formula & symmetry & case & theory & result \\
\hline
orthorhombic PtNiCu$_{2}$Al$_{4}$ & Pmmm & +1% biaxial strain in the (001) plane & PBEsol & distance from aluminum to the furthest atom in its first coordination sphere 3.043 Å; strain perpendicular to the (001) plane -1.453 % \\
orthorhombic Ag$_{3}$Al$_{5}$ & Amm2 & - & PBEsol & distance from aluminum to the furthest atom in its first coordination sphere 2.899 Å \\
monoclinic Mg$_{3}$Al$_{2}$N$_{4}$ & C2/c & +2% biaxial strain in the (100) plane & PBE & distance from aluminum to the furthest atom in its first coordination sphere 1.952 Å; strain perpendicular to the (100) plane -2.201 % \\
monoclinic InGa$_{3}$Al$_{2}$N$_{6}$ & Pm & +2% uniaxial strain along [010] & r2SCAN & distance from aluminum to the furthest atom in its first coordination sphere 1.949 Å; average transverse strain -0.520 % \\
Ga3AlO6 & Cm & +2% uniaxial strain along [010] & PBEsol & distance from aluminum to the furthest atom in its first coordination sphere 1.810 Å; average transverse strain -0.549 % \\
monoclinic ordered Al$_{0.75}$Ga$_{0.25}$P & Cm & +1.2% uniaxial strain along [010] & PBEsol & distance from aluminum to the furthest atom in its first coordination sphere 2.377 Å; average transverse strain -0.305 % \\
orthorhombic Pt$_{4}$Ni$_{2}$CuAgAl$_{8}$ & Imm2 & - & PBE & distance from aluminum to the furthest atom in its first coordination sphere 3.244 Å \\
orthorhombic aluminum antimonide (AlSb) & Pmmn & -1.6% biaxial strain in the (100) plane & PBE & distance from aluminum to the furthest atom in its first coordination sphere 2.925 Å; strain perpendicular to the (100) plane 1.429 % \\
monoclinic ordered Ga$_{0.25}$Al$_{0.75}$N & Cm & +1.2% biaxial strain in the (001) plane & PBEsol & distance from aluminum to the furthest atom in its first coordination sphere 1.922 Å; strain perpendicular to the (001) plane -0.862 % \\
orthorhombic Ag$_{2}$Cu$_{2}$Al & Immm & - & r2SCAN & distance from aluminum to the furthest atom in its first coordination sphere 2.885 Å \\
monoclinic Ga$_{3}$AlB$_{2}$N$_{6}$ & Cm & at 5 GPa & r2SCAN & distance from aluminum to the furthest atom in its first coordination sphere 1.876 Å; volume change -2.079 % \\
In2AlP2Sb & Imm2 & +2% uniaxial strain along [001] & r2SCAN & distance from aluminum to the furthest atom in its first coordination sphere 2.641 Å; average transverse strain -0.658 % \\
orthorhombic ordered Ga$_{0.8}$Al$_{0.2}$As & Imm2 & +0.75% uniaxial strain along [010] & r2SCAN & distance from aluminum to the furthest atom in its first coordination sphere 2.461 Å \\
orthorhombic YAl$_{3}$N$_{4}$ & Cmmm & -1.5% biaxial strain in the (001) plane & PBE & distance from aluminum to the furthest atom in its first coordination sphere 2.171 Å; strain perpendicular to the (001) plane 0.763 % \\
ZrGa2-type TiAl$_{2}$ & - & - & r2SCAN & distance from aluminum to the furthest atom in its first coordination sphere 2.884 Å \\
monoclinic Ga$_{5}$AlP$_{5}$As & Cm & +1% biaxial strain in the (001) plane & LDA & distance from aluminum to the furthest atom in its first coordination sphere 2.506 Å; strain perpendicular to the (001) plane -0.701 % \\